Calculated properties

[r2SCAN+rVV10] K3SiS3 [C2/m]: splitting of the top two valence bands = 0.24 eV
[r2SCAN] K3NaMg2Sn2 [Pm]: splitting of the top two valence bands = 0.28 eV
[r2SCAN] TlPO4·H2O [P-1, #2]: splitting of the top two valence bands = 0.06 eV
[r2SCAN+rVV10] C12H21BrO3 [P-1, #2]: splitting of the top two valence bands = 0.00 eV
[r2SCAN+rVV10] C13H21BrN2O [P-1, #2]: splitting of the top two valence bands = 0.00 eV
[r2SCAN] K2SrP2O7 [P2_1/c, #14]: splitting of the top two valence bands = 0.00 eV
[r2SCAN+rVV10] C5NCl5 [Pc, #7]: splitting of the top two valence bands = 0.00 eV
[r2SCAN+rVV10] Na4BaBi2 [R-3m, #166]: splitting of the top two valence bands = 0.00 eV
[r2SCAN] Rb3La(PO4)2 [P-3m1, #164]: splitting of the top two valence bands = 0.00 eV
[r2SCAN+rVV10] C12H18BBrN3P [P-1, #2]: splitting of the top two valence bands = 0.32 eV
[r2SCAN+rVV10] RbSnS3 [P-1, #2]: splitting of the top two valence bands = 0.37 eV
[r2SCAN+rVV10] C7H7N5 [P2_1/c, #14]: splitting of the top two valence bands = 0.00 eV
[r2SCAN] lithium niobate [Pbcm, #57]: splitting of the top two valence bands = 0.00 eV
[r2SCAN] Ba2ScGaO5 [Imma, #74]: splitting of the top two valence bands = 0.00 eV
[r2SCAN+rVV10] Bi6SiTe10 [R-3m, #166]: splitting of the top two valence bands = 0.03 eV
[r2SCAN] CeTiO4 [P2/c, #13]: splitting of the top two valence bands = 0.22 eV
[r2SCAN] CaZnSi3O8 [P-1, #2]: splitting of the top two valence bands = 0.07 eV
[r2SCAN+rVV10] ordered TeIBr [P1, #1]: splitting of the top two valence bands = 0.28 eV
[r2SCAN] SrZrTeO6 [P312, #149]: splitting of the top two valence bands = 0.10 eV
[r2SCAN+rVV10] BaLaSb2Se6 [P2_1/c, #14]: splitting of the top two valence bands = 0.00 eV
[r2SCAN+rVV10] Rb2CaThSe4 [P2/m, #10]: splitting of the top two valence bands = 0.00 eV
[r2SCAN] Fr3Pb2F7 [I4/mmm]: splitting of the top two valence bands = 0.50 eV
[r2SCAN+rVV10] ordered RbI0.6Br0.4 [C2/m, #12]: splitting of the top two valence bands = 0.00 eV
[r2SCAN+U] Sr3Ni2O5 [Immm, #71]: splitting of the top two valence bands = 0.01 eV
[r2SCAN+rVV10] FrNbS4 [C2/c]: splitting of the top two valence bands = 0.01 eV
[r2SCAN] Pb2SmAl3O8 [Pn-3m, #224]: splitting of the top two valence bands = 0.00 eV
[r2SCAN] Li4SiO4 [Cmcm]: splitting of the top two valence bands = 0.02 eV
[r2SCAN+rVV10] Na3HBrCl [P21/m]: splitting of the top two valence bands = 0.64 eV
[r2SCAN+rVV10] C6H3ClN2O4 [P2_12_12_1, #19]: splitting of the top two valence bands = 0.00 eV
[r2SCAN+rVV10] Rb2BeCl4 [P2_1/m, #11]: splitting of the top two valence bands = 0.02 eV
[r2SCAN] Ag2WTe4O12 [C2/c, #15]: splitting of the top two valence bands = 0.00 eV
[r2SCAN+rVV10] C8H14CdO12 [P-1]: splitting of the top two valence bands = 0.07 eV